DFT-PBE gives Sr5Sb3H (P6_3/mcm, hexagonal) a cell volume per atom of 31.9 Å³ per atom.